Calculated properties

Ir1 Ti2(100) slab (I4/mmm), 7.6 Å film by r²SCAN => surface energy 2.87 J/m2
In3 Ni1(100) slab (P42/mnm), 6.8 Å film by SevenNet-0 (machine-learned potential) => surface energy 0.61 J/m2
Ag3 As1 Ca3 Sb2(10-10) slab (P-62m), 19.0 Å film by r²SCAN => surface energy 0.86 J/m2
Au5 Pt4(110) slab (I4/mmm), 6.0 Å film by PBEsol => surface energy 1.95 J/m2
Ag1 Au2 Zn1(110) slab (P4/mmm), 8.3 Å film by PBEsol => surface energy 1.10 J/m2
Hf1 In6 Zr5(001) slab (Immm), 19.8 Å film by HSE06 (remark: doubtful: it includes the strain energy of another functional's geometry) => surface energy 1.35 J/m2
Co2 Cu1 Ti3(110) slab (P4/mmm), 6.3 Å film by r²SCAN (remark: doubtful: it includes the strain energy of another functional's geometry) => surface energy 2.02 J/m2
Ag1 In1 Se2(11-20) slab (P3m1), 8.6 Å film by PBEsol => surface energy 0.18 J/m2